First-principles data

cubic rhenium trioxide; PBEsol + Boltzmann transport with electron-phonon scattering (remark: the same calculation in r2SCAN missed its lab check on Hall coefficients for a constant mean free path); ordinary weak-field Hall coefficient at 295 K (negative if electron-like): -2.75 ×10⁻¹⁰ m³/C; phonon-limited Hall mobility at 295 K: 56 cm²/(V s)
a Si dangling bond (backed by two Si and one O) with added H near the interface of La-doped HfO2/SiO2 on Si(001), 0.5 Å into the Si from interface 1, the upper (001) face of Si against SiO2; r²SCAN (remark: one site in one model; a lower structure may be missing; the same calculation in HSE06 missed its lab check); binding energy (positive if bound) relative to interstitial H 6.5 Å into the Si (Fermi level at the VBM of Si): 2.34 eV; binding energy (positive if bound) relative to interstitial H 6.5 Å into the Si (Fermi level at mid-gap of Si): 2.72 eV; binding energy (positive if bound) relative to interstitial H 6.5 Å into the Si (Fermi level at the CBM of Si): 2.68 eV
gas-phase dissociative electron attachment e⁻ + ZnCl2(SMe2) → ZnCl(SMe2) + Cl⁻; ωB97M-V//ωB97X-D3(BJ) (remark: not checked against measurements); thermochemical threshold energy at 0 K: 1.02 eV
iridium [Fm-3m], Nb_Ir defect; RPBE + defect scattering theory (remark: spin-orbit coupling would change it); residual resistivity in the dilute limit: 2.47 μΩ cm per at.%
dihafnium silicide [I4/mcm], paired Hf and Si vacancies; PBEsol (remark: not checked against measurements); binding energy (positive if they attract) (Si vacancy and Hf vacancy): 0.54 eV
the aqueous equilibrium [Ru(NH3)5(H2O)]²⁺ + NH3 ⇌ [Ru(NH3)6]²⁺ + H2O; r²SCAN-D4/SMD//B3LYP-D4 with no outer waters (remark: the same calculation in ωB97M-V/SMD missed its lab check; the method's mean absolute error on like measurements is 8.8 log units); log10 of the binding constant at 25 °C: 6.7
a-InZnO (In:Zn = 1:3), O atom (neighbours Zn at 1.96 Å (which has 4 O), Zn at 1.98 Å (4 O), In at 2.06 Å (5 O), Zn at 2.34 Å (5 O)), defect-free, quenched sample 4, 1 eV broadening, energy scale calibrated to ZnO's measured peak; r²SCAN with a full core hole (remark: such values missed their lab check; a learned potential made the glass); onset of the O K-edge absorption (where the cross-section reaches 0.25 Mb): 531.67 eV; centroid of the O K-edge absorption (over 528 to 548 eV): 538.32 eV; peak energy of the O K-edge absorption (1st of 3 peaks): 534.9 eV; peak energy of the O K-edge absorption (2nd of 3 peaks): 538.9 eV; peak energy of the O K-edge absorption (3rd of 3 peaks): 543.4 eV
decomposition of CH3NH* into CH2NH* and H* over Ni/Si-terminated NiSi(010) (lattice constants ordered b < a < c); optB88-vdW//rev-vdW-DF2 (remark: the same calculation in rev-vdW-DF2 missed its lab check; the barrier may be too low, as DFT didn't follow the whole path); activation barrier from the adsorbed reactant: 0.79 eV
MoOCl4* → MoCl4* + O* on the Si-terminated Mo3Si(110) surface; rev-vdW-DF2 (remark: this method missed its lab check); activation barrier from the adsorbed reactant: 0.47 eV; energy of the transition state relative to the gas-phase reactant: -3.01 eV
180° wall between polar domains on the (21-30) plane of wurtzite Al0.917Ga0.083N, an IDB* with a kink every 2½ cells, whose step moves those kinks, one random arrangement of 216 sites; LDA on r²SCAN+rVV10 geometries (remark: not checked against measurements); wall energy: 319 mJ/m²
3C-silicon carbide, Ti_i defect, with the pure elements as reservoirs; rev-vdW-DF2 with HSE06 band edges (remark: a lower state may be missing; an unsure finite-size correction; not checked against measurements); formation energy with Fermi level in mid gap: 5.41 eV; most stable charge with Fermi level in mid gap: 3 e
gaseous ClF⁻, doublet, anion of: chlorine monofluoride; ωB97X-D3(BJ); Cl-F distance: 2.210 Å
ZrGa2 [Cmmm], r2SCAN structure, axes a < c < b; r²SCAN + Boltzmann transport with a constant mean free path (remark: this method missed its lab check; a component's sign depends on the scattering that is assumed); ordinary weak-field Hall coefficient at 295 K (negative if electron-like) (field along a): 1.73 ×10⁻¹⁰ m³/C; ordinary weak-field Hall coefficient at 295 K (negative if electron-like) (field along b): 6.80 ×10⁻¹⁰ m³/C; ordinary weak-field Hall coefficient at 295 K (negative if electron-like) (field along c): 3.65 ×10⁻¹⁰ m³/C; ordinary weak-field Hall coefficient at 295 K (negative if electron-like) (averaged over directions): 4.06 ×10⁻¹⁰ m³/C
gas-phase reaction Al(CH3CH(CH2)CH3)2(CH2CHCH2) → Al(CH3CH(CH2)CH3)(CH2CHCH2)(CH3) + CH3CHCH2; transition-state theory on CCSD(T)//PBE0-D3(BJ) with Lindemann falloff (remark: the same calculation in ωB97M-V missed its lab check on main-group rates; a bond opens before this saddle, over an unknown barrier); log10 of an upper bound on the rate constant in s⁻¹ (300 °C, in 100 Pa of N2): -0.7
beta-Ga2O3 [C2/m], N on O's site next to a vacancy of Ga, charge -1, spin 1/2, on the Ga site with 4 O at a mean 1.84 Å and the O site with 3 Ga at a mean 1.87 Å, about C1 symmetry, nucleus: Ga with 5 O at 1.92 to 2.01 Å and 1 N at 2.12 Å, part of the defect, 2.12 Å from the atom with the most spin; r²SCAN on HSE06 geometries (remark: this charge is never the stable one; the isotropic part lacks core polarization; in a test radical the isotropic part was over 25% off the all-electron value); isotropic ⁶⁹Ga hyperfine coupling a: -58.1 MHz; axial ⁶⁹Ga hyperfine coupling b (A∥ = a + 2b): -0.59 MHz
gas-phase ion-pair formation e⁻ + Y(OMe) → Y⁺ + OCH3⁻ + e⁻; CCSD(T)//ωB97X-D3(BJ) (remark: not checked against measurements; a ground state's spin is unsure); thermochemical threshold energy at 0 K: 9.88 eV
MoOCl3(ads) → MoCl3(ads) + O(ads) on the Mo(321) surface; RPBE//rev-vdW-DF2 (remark: it probably has a faster way to split; a reactant or product has no intact minimum; further bonds break past the saddle); activation barrier from the adsorbed reactant: 0.38 eV; energy of the transition state relative to the gas-phase reactant: -3.98 eV
zinc-blende Si0.5Ge0.5, P_Si–P_Ge complex, an ordered alloy, charge 0, atom: P with 3 Si at 2.24 to 2.26 Å, part of the defect; HSE06 ΔSCF on r²SCAN geometries (remark: such values missed their lab check, which had only other elements; one k-point can split like atoms by about 0.3 eV); core-level P 2p binding-energy shift (relative to P on Ge's site at charge +1): -1.72 eV
AlN(10-10) fully covered with Al–NH2 and N–H groups (one adsorbate per top-layer Al or N), band of the symmetric N-H stretch of weakly hydrogen-bonded NH2 bonded to Al and Mo (one mode per cell) at the reacting site after the step N-H* + MoO2Cl2 → N-MoO2Cl* + HCl, 0.9 nm² cell; r²SCAN+rVV10 (remark: the product may have lower forms); mean length of the stretching bonds: 1.022 Å; Cartesian force constant between the bond's two atoms (along the bond): 38.2 eV/Å²; hydrogen-bond length from H to N: 2.41 Å
Si–O bond cleavage by aqueous OH⁻ in the low-k organosilicate cluster model Si(CH3)(OH)2-OSiH3, 3 further explicit waters, etchant at 1 mol/L, associative path; r²SCAN-D4/SMD//B3LYP-D4 (remark: this method missed its lab check; the change with temperature is unreliable); log10 of the Eyring rate per bond in s⁻¹ (80 °C, 1 mol/L of etchant): 3.2
α-PbO2-like TiO2 with 1 Ti → Ca and 1 O vacancy per 12-formula-unit cell, lowest arrangement found, stress-free; HSE06 on r²SCAN+rVV10 geometries (remark: the same calculation in r2SCAN+rVV10 missed its lab check; the rutile cell is partly reconstructed; the rutile cell can't hold a distortion that may lower it; the α-PbO2-type cell is partly reconstructed; these methods wrongly put other TiO2 phases below rutile; the α-PbO2-type cell's phonons weren't tested); energy relative to the rutile phase: -41.4 meV per formula unit
SiCl2I2(ads) on PtSi(011) (b < a < c setting) with outermost Si layer; detailed balance with unit sticking on r²SCAN+rVV10//rev-vdW-DF2 (remark: the same calculation in rev-vdW-DF2 missed its lab check on binding energies; a pose with a barely broken bond is lower; some starts fell apart, so it may be short-lived); log10 of the desorption rate constant in s⁻¹ (200 °C): 11.0; log10 of the desorption rate constant in s⁻¹ (300 °C): 12.0; log10 of the desorption rate constant in s⁻¹ (400 °C): 12.7
α-cristobalite SiO2(101) with 4.9 single silanols per nm², O atom (in a molecule with no bond to the surface; bonded to C; accepting 2 H bonds from O) of intact adsorbed HCOOH, coverage 0.61 per nm²; PBEsol ΔSCF on r²SCAN+rVV10 geometries (remark: its lab check passed, but had no case like this); core-level O 1s binding energy (from the vacuum level of the adsorbate-free surface, calibrated to one measured line): 538.78 eV; core-level O 1s binding-energy shift (relative to the substrate's own line): 0.83 eV
gaseous Mo(O)Et, name: ethyloxomolybdenum; ωB97M-V//ωB97X-D3(BJ); Mo 5s share of the orbital emptied by vertical ionization: 39 %; Mo 4d share of the orbital emptied by vertical ionization: 33 %; O 2p share of the orbital emptied by vertical ionization: 16 %; share of the orbital emptied by vertical ionization that lies outside the free atoms' occupied shells: 9 %; root-mean-square radius of the orbital emptied by vertical ionization: 1.7 Å